formula & space group & functional & result \\
\hline
TcNa$_3$KO$_5$ & C2/m & r2SCAN meta-GGA & Neel temperature 10 K; mean field temperature 17 K; Curie Weiss temperature -16 K; magnon bandwidth 8.9 meV; fastest magnon speed 5.7 km/s; slowest magnon speed 1.1 km/s \\
RbHf2Se4 & C2/m & r²SCAN+rVV10 & nearest neighbours (Hf–Se) 2.68 Å; nearest neighbours (Rb–Se) 3.39 Å \\
InMnNaCl$_6$ & P4$_2$nm & r²SCAN+U+rVV10 & electron density of states mass 0.62 m_e; effective density of conduction states at 300 K 1.2e+19 per cm³; distance to the next conduction band of its spin 0.18 eV; hole mass 31 m_e; hole density of states mass 17 m_e; effective density of valence states at 300 K 1.7e+21 per cm³ \\
TaThN$_3$ & Pm$\bar{3}$m & r2SCAN meta-GGA & field gradient Vzz (Th) 0.00 ×10²¹ V/m²; field gradient Vzz (Ta) 0.00 ×10²¹ V/m²; field gradient Vzz (N) -4.23 ×10²¹ V/m²; field gradient's asymmetry (N) 0.00; quadrupole coupling size (N) 2.09 MHz; highest NQR line (N) 1.57 MHz \\
C$_{15}$H$_{20}$Cl$_2$SiZr & P$\bar{1}$ & r²SCAN+rVV10 & electron density of states mass 11 m_e; effective density of conduction states at 300 K 8.9e+20 per cm³; distance to the next conduction band 0.01 eV; hole mass 28 m_e; hole density of states mass 14 m_e; effective density of valence states at 300 K 1.3e+21 per cm³ \\
FeTlFr$_2$F$_6$ & Fm$\bar{3}$m & HSE06 hybrid DFT & calculated least direct gap 4.10 eV; calculated band gap with spin-orbit coupling 4.07 eV \\
ordered AuIn$_{0.5}$Ga$_{0.5}$ & C2/m & r2SCAN meta-GGA & unscreened plasma energy of free electrons 8.66 eV; least unscreened plasma energy over polarisations 8.23 eV; lowest plasmon 10.35 eV; plasmonic quality −ε1/ε2 at 633 nm 1.5; sunlight absorbed by an opaque piece 15 %; daylight through a 10 nm film 16 % \\
ordered Rb$_{0.5}$K$_{0.5}$CoCl$_4$ & P$\bar{1}$ & r²SCAN+U+rVV10 & energy above hull 84 meV/atom; density 2.55 g/cm³ \\